At the r2SCAN on r2SCAN+rVV10 geometries level, a surface N atom (bonded to 3 Si; 0.4 Å below the surface's top heavy atom; one of 12 alike) of bare β-Si3N4(10-10) shows a Bader atomic charge q(N) in the electronic ground state of -2.29 e, a Bader charge of N with the core hole (hole charge included) of -1.71 e and a highest minus lowest initial-state N 1s core-level shift (CLS) among like atoms of 0.25 eV.